First-principles data

According to r²SCAN, monoclinic La2CrNpS6 in P2_1/c, #14 has a valence band edge splitting ΔEv between spin channels of 1.49 eV and an opposite-spin conduction band edge above the CBM of 0.98 eV.

At the r2SCAN+rVV10 level, rhombohedral Ba3CeCrS6 in R-3c, #167 shows a valence band edge splitting ΔEv between spin channels of 1.82 eV and an opposite-spin conduction band edge above the CBM of 0.06 eV.